Calculated properties

ZrTiCu in Imma
functional: PBEsol
formation enthalpy: -0.05 eV/atom

LuMoO₄I in C2/m
functional: PBEsol
Debye temperature from elastic constants: 247.2 K

HfFe₅ intermetallic in Cmmm
functional: HSE06
electronic density of states near the Fermi level (within about 0.2 eV): 0.365 states/eV per atom
near-EF spin polarization: -12.24 %
max. atomic spin moment ms: 3.188 μB

CuGa₂AsTe₂ in I-4m2
functional: SCAN+rVV10
remark: doubtful: it includes the strain energy of another functional's geometry
formation enthalpy: -0.28 eV/atom

ordered HgGeP₁.₅Sb₀.₅ in C2, with the lattice vectors of Cd₂Ge₂P₃Sb
functional: r²SCAN
⟨dNN⟩: 2.432 Å
average Hg-site bond length (4 nearest neighbors): 2.624 Å

YLuH4S4Cl2 in Pm
functional: AM05
effective mass of electrons: 0.71 m0

AlB₅N₆ in P3m1, at a pressure of 10 GPa
functional: PBEsol
remark: without LO-TO splitting
highest Γ-point phonon frequency: 1277 1/cm

Sc₃Pd₂Ni intermetallic in P4/mmm
functional: r²SCAN
lattice parameter along the a axis: 3.231 Å
c: 9.836 Å
density: 6.572 g/cc
⟨dNN⟩: 2.795 Å